* Sr2NbVO6 in I4/m, tetragonal: r²SCAN+U formation energy per atom -3.18 eV/atom
* HfSn3O8 in Pmmm, orthorhombic, temperature: 300, grain: 20: Boltzmann equation in r²SCAN direction-averaged lattice contribution to the thermal conductivity at 300 K from Boltzmann transport theory at the r2SCAN level 31.78 W/(m·K), smallest principal value of the lattice thermal conductivity tensor at 300 K from the Boltzmann transport equation with r²SCAN 24.79 W/(m·K), highest-to-lowest directional ratio of lattice thermal conductivity κ_l at 300 K obtained by solving the BTE with r2SCAN force constants 1.79, mean relative spectral width of the phonon modes at 300 K from Boltzmann transport theory at the r²SCAN level 0.87 %, Wigner coherence term as a fraction of the total lattice thermal conductivity at 300 K (r2SCAN, Boltzmann transport) 1.09 %, average lattice thermal conductivity at 300 K for a grain size of 20 nm (r2SCAN) 9.4 W/(m·K)
* chalcopyrite beryllium silicon nitride: r²SCANh calculated energy band gap 4.93 eV
* Cd2InBi5 in Cm, monoclinic: r²SCAN+rVV10 cell volume per atom 29.6 Å³/atom
* Pd4Ag3Cd in I4/mmm, tetragonal: PBEsol net spin moment 0.00 μB per atom
* BiSb in P4/mmm: r²SCAN+rVV10 cell volume per atom 31.5 Å³/atom
* Y3Te2I in P-3m1: r²SCAN+rVV10 cell volume per atom 29.6 Å³/atom
* Ru2TiSi in Fm-3m: perturbation theory (r²SCAN) ε_∞ (AMSET input) 25.7
* TaNb5InSn in Pmm2, orthorhombic: r²SCAN cell volume per atom 18.7 Å³/atom
* SrLa3LuSi3O13(001) surface in P21, monoclinic: r²SCAN surface energy σ 1.26 J/m^2
* olivine-type Ca2GeS4: r²SCAN+rVV10 largest eigenvalue of κ_lat (r2SCAN, phonon BTE, T = 300 K) 4.98 W/(m·K)
* MgCd7Te16 in P-4, tetragonal: r²SCAN+rVV10 largest eigenvalue of κ_lat (r2SCAN, phonon BTE, T = 300 K) 1.28 W/(m·K)
* ScFe in Pm-3m: r²SCAN formation energy per atom 0.11 eV/atom
* NaBa4Be2Zr2B6O18ICl2 in P42nm: r²SCAN cell volume per atom 14.8 Å³/atom
* MgHgAuAlO4 in P2/m: HSE06 calculated smallest direct band-gap energy E_g,dir 1.92 eV, bandgap calculated with spin–orbit coupling (SOC) 1.49 eV
* Re8CuAl5 in P4/nmm, tetragonal: r²SCAN shear modulus μ 145 GPa, Young's modulus 366 GPa